Calculated properties

vdW-DF2 gives HfZr2N3 (space group P-3m1, trigonal) (remark: doubtful: it includes the strain energy of another functional's geometry) an enthalpy of formation of -1.86 eV/atom.
PET-OMat-S (machine-learned potential) gives RuCoPd2Si8 (space group R-3m, rhombohedral) an enthalpy of formation of -0.31 eV/atom.